DFT (LDA) predicts that the Ruddlesden-Popper phase Sr2TiO4 with 2 La-for-Sr and 2 Sc-for-Ti substitutions per 4 formula units (lowest arrangement found, stress-free, space group Pc, the ideal Ruddlesden-Popper cell's axes a ≤ b, single domain at 0 K and fixed strain) (remark: the same calculation in r2SCAN+rVV10 missed its lab check) has an orientationally averaged static dielectric constant of 25.2, a static dielectric constant along a of 28.2, a static permittivity in the b direction of 28.2 and a c-axis static dielectric constant of 19.2.

r2SCAN+rVV10 gives N-substituted m-phase Hf0.5Zr0.5O2 (P21/c) with an anion-site N fraction of 3.12% and a compensating O-vacancy fraction of 1.56% (coherent with the (001) plane of the polar phase at 0% biaxial strain, in its own most stable orientation, one SQS supercell (Hf16Zr16O61N2)) (remark: not checked against measurements) a direction-averaged clamped-strain static permittivity of 18.4, a strain-clamped static relative permittivity normal to the film, longest cell axis out of plane and unique twofold axis in plane of 15.9, an average ion-clamped dielectric constant ε∞ of 4.83, a lowest principal static dielectric constant at constant strain of 15.5, a middle principal static relative permittivity at fixed strain of 19.7 and an ε_max^S (static, largest principal value) of 20.0.

hybrid DFT (HSE06) predicts that Y,Si-codoped m-ZrO2 (P21/c), 6.25% Y and 3.12% Si per cation site, compensating V_O on 1.56% of O sites (0 GPa, Zr29Y2SiO63 quasirandom supercell, single configuration) has a direction-averaged clamped-strain static permittivity of 18.9, a lowest principal static dielectric constant at constant strain of 16.5, a middle principal static relative permittivity at fixed strain of 18.9 and an ε_max^S (static, largest principal value) of 21.4.

DFT (PBEsol) gives a rutile cell of 8 TiO2 formula units with 2 Ti replaced with La and 2 H inserted interstitially (energetically most favorable arrangement found, no external stress, P1 space group, axes of the rutile parent cell with a ≤ b, single-domain fixed-cell response at 0 K) (remark: the same calculation in r2SCAN+rVV10 missed its lab check; the rutile cell is probably only metastable; the rutile cell is partly reconstructed; functionals disagree over twofold along one direction; functionals disagree on whether it's polar; the cell is polar, so this may be a frozen ferroelectric's response; undoped rutile TiO2 comes out much too soft) an orientationally averaged static dielectric constant of 34.5, a static dielectric constant along a of 31.0, a static permittivity in the b direction of 36.2 and a c-axis static dielectric constant of 36.2.